First-principles data

We ran PET-OMat-S (machine-learned potential) on ZnCd<sub>5</sub>S<sub>2</sub>Te<sub>4</sub> in P3m1, No. 156 and found that its C<sub>44</sub> is 12.56 GPa, its ν (Hill average) is 0.336, its polycrystalline longitudinal sound velocity is 3.377 km/s, its polycrystalline transverse sound velocity is 1.680 km/s and its θ<sub>D</sub> from the mean sound velocity is 177.4 K.
We ran Stillinger-Weber (force field) on wurtzite HgS and found that its C<sub>44</sub> is 21.88 GPa, its ν (Hill average) is 0.342, its polycrystalline longitudinal sound velocity is 3.623 km/s, its polycrystalline transverse sound velocity is 1.775 km/s and its θ<sub>D</sub> from the mean sound velocity is 202.7 K. As measured, HgS (cinnabar, P3121) has a longitudinal speed of sound of 2.4 km/s and a transverse speed of sound of 1.27 km/s. As measured, HgS (phase not stated) has a Debye temperature of 152 K (calorimetric, extrapolated to 0 K).
We ran PET-OMAD-S (machine-learned potential) on ZrScGa<sub>4</sub> in P6/mmm, No. 191 and found that its C<sub>44</sub> is 73.51 GPa, its ν (Hill average) is 0.272, its polycrystalline longitudinal sound velocity is 4.917 km/s, its polycrystalline transverse sound velocity is 2.754 km/s and its θ<sub>D</sub> from the mean sound velocity is 355.1 K.
When CdZr<sub>3</sub>C<sub>2</sub> in P6<sub>3</sub>/mmc, No. 194 is calculated with PET-OMat-S (machine-learned potential), the C<sub>44</sub> is 44.98 GPa, the ν (Hill average) is 0.259, the polycrystalline longitudinal sound velocity is 5.529 km/s, the polycrystalline transverse sound velocity is 3.151 km/s and the θ<sub>D</sub> from the mean sound velocity is 407.9 K.